Simulation summary

We ran PBEsol on r2SCAN+rVV10 geometries on a free-standing (101) film of 8 cation layers cut from polar orthorhombic (Pca21) HfO2 (polar axis c, with 5 H2O taken up on each face per 36 Å² cell) (remark: the same calculation in r2SCAN+rVV10 missed its lab check; includes the effect of the field from its faces' net charge; it may have no barrier to the lower form; only metastable) and found that its integral adsorption energy per H₂O, starting from the uncovered film (negative for exothermic uptake) is -1.200 eV. We ran r2SCAN on r2SCAN+rVV10 geometries on a C atom (bonded to 3 H and C; C-C 1.52 Å; one of 2 alike) of intact adsorbed AlEt3 on pristine ruthenium (0001) substrate (surface coverage 0.99 nm⁻²) (remark: partly dissociated, with a bond stretched by over 18%) and found that its initial-state Bader charge of C (no core hole) is -0.01 e, its QTAIM charge of C in the presence of the core hole, including the hole's charge is -1.11 e, its adsorbate's uptake of Bader electrons in response to core ionisation (overstates the charge transfer) is 0.54 and its highest minus lowest initial-state C 1s core-level shift (CLS) among like atoms is 0.34 eV. We ran transition-state theory on rev-vdW-DF2//r2SCAN+rVV10 on the reaction Hf(NMe2)4 → Hf(NMe2)3* + NMe2* (Hf(NMe2)4 = tetrakis(dimethylamido)hafnium) at a full inhibitor layer of butanal (bound by butanal → C4H7O* + H*; 3.8 per nm²), less one molecule per cell, on clean (001) surface of C54-TiSi₂ (1.57 nm² periodic slab, gas held at 10 Pa) (remark: not checked against measurements; from a constrained structure, not a true saddle; the inhibitors move aside, over an unknown barrier; the slab has a lower form; with estimated vibrations) and found that its log10 of the rate constant from the adsorbed state in s⁻¹ at 250 °C is -11.6. When the reaction MoOCl4* + H* → MoOCl3* + HCl* on Mo(110) is calculated with rev-vdW-DF2 (remark: this method puts whole depositions too far uphill), the ΔrE for separately adsorbed species is 1.43 eV.